First-principles data

Crystal & Space group & Case & Theory & Remark & Result \\
\hline
AlSr$_{2}$BaO$_{4}$F & I4/mcm & S incorporated on the F sublattice (SF) & r2SCAN with HSE06 band edges & - & no. of unpaired e⁻ (charge 0) 1; no. of unpaired e⁻ (charge -1) 0.00 \\
andalusite (Al$_{2}$SiO$_{5}$) & - & Al antisite on the Si site (AlSi) & r2SCAN with HSE06 band edges & - & PL FWHM (300 K, electron capture, initial charge 0) 0.87 eV \\
Li$_{3}$BO$_{3}$ (lithium orthoborate) & P2$_{1}$/c & B vacancy (VB) & r2SCAN with HSE06 band edges & - & no. of unpaired e⁻ (charge +2) 1; no. of unpaired e⁻ (charge +1) 0.00; no. of unpaired e⁻ (charge 0) 1; no. of unpaired e⁻ (charge -1) 0.00; no. of unpaired e⁻ (charge -2) 1; no. of unpaired e⁻ (charge -3) 0.00 \\
TiHf$_{2}$S$_{6}$ & C2/m & - & hybrid DFT (HSE06) & - & calculated bandgap in the monolayer limit 1.46 eV \\
C$_{10}$H$_{18}$Cu$_{2}$N$_{4}$O$_{10}$ & P$\bar{1}$ & (100) surface plane, terminated by H (out of CuH$_{2}$C), with H (out of HO$_{2}$), N (out of NH), H (out of NH), 2 O (out of HO$_{2}$), CuHC (out of CuH$_{2}$C) and H beneath, from the bulk band edges & hybrid DFT (HSE06) & - & ionization potential (IP) 6.42 eV \\
SnTiBa$_{2}$O$_{6}$ & Fm$\bar{3}$m & N incorporated on the O sublattice (NO), under the most favorable growth conditions for the defect & r2SCAN with HSE06 band edges & - & defect formation enthalpy with the Fermi energy at midgap 2.52 eV \\
Zr2SiAsTe2 & P-4m2 & - & r2SCAN+rVV10 & - & lattice strain on going from bulk to free-standing monolayer -0.2 %; bulk layer spacing d 10.02 angstrom; shortest interatomic distance between layers 4.09 angstrom \\
InZnPS & R3m & Sn incorporated on the In sublattice (SnIn), under the most favorable growth conditions for the defect & r2SCAN with HSE06 band edges & further charges may be stable & defect formation enthalpy with the Fermi energy at midgap -0.02 eV \\
Ba2ReO5 & Pnma & (001) surface, ending in Ba over O & DFT (r2SCAN) & The ionisation energy lies outside the usual range, so it may be wrong & site-projected magnetic moment of the outermost Re atoms 0.33 μB \\
AlZnLa$_{3}$S$_{7}$ & P6$_{3}$ & F incorporated on the S sublattice (FS), 6c site (0.1, 0.58, 0.27), most favorable growth conditions for this defect & r2SCAN with HSE06 band edges & - & defect formation energy of the +1 charge state for E$_{F}$ at the valence band edge -1.32 eV; defect formation energy of the -1 charge state for E$_{F}$ at the valence band edge 4.14 eV \\
calcium metagermanate wollastonite & - & O vacancy (VO), on the 2i (0.26, 0.32, 0.27) site & r2SCAN with HSE06 band edges & further charges may be stable & 0–0 transition energy for electron capture starting from charge state +2 3.80 eV; relaxation energy for electron capture in charge state +2 2.25 eV; mean phonon energy ħω for electron capture at q = +2 34 meV; lower bound on the Huang–Rhys factor S for electron capture in charge state +2 66.7; classical activation energy for non-radiative electron capture by a centre of charge +2 0.27 eV; PL peak position for radiative electron capture by the +2 charge state 1.55 eV \\
wolframite-type scandium tantalate & P2/c & Co incorporated on the Sc sublattice (CoSc), under the most favorable growth conditions for the defect & r2SCAN with HSE06 band edges & - & defect formation energy of the +3 charge state for E$_{F}$ at the valence band edge -2.11 eV; defect formation energy of the +2 charge state for E$_{F}$ at the valence band edge -1.45 eV; defect formation energy of the +1 charge state for E$_{F}$ at the valence band edge -0.49 eV; defect formation energy of the 0 charge state for E$_{F}$ at the valence band edge 0.94 eV; defect formation energy of the -1 charge state for E$_{F}$ at the valence band edge 3.24 eV; defect formation energy of the -2 charge state for E$_{F}$ at the valence band edge 8.19 eV \\
In$_{3}$Eu$_{8}$ & P$\bar{1}$ & (010) surface plane, terminated by half a layer of Eu, with In beneath & DFT (r2SCAN) & - & work function φ 2.92 eV \\
SrPtGe3 & I4mm & (101) surface, ending in Ge over Ge and Pt & DFT (r2SCAN) & - & work function φ 4.62 eV \\
NbSe5 & Cmcm & (021) surface, ending in half a plane of Se over half a plane of Se and Se & r2SCAN+rVV10 & - & work function φ 4.68 eV \\
Ag2Se & P212121 & (101) surface, ending in 2 Ag over Ag & DFT (r2SCAN) & - & tensile surface stress τ averaged over in-plane directions 0.3 N/m \\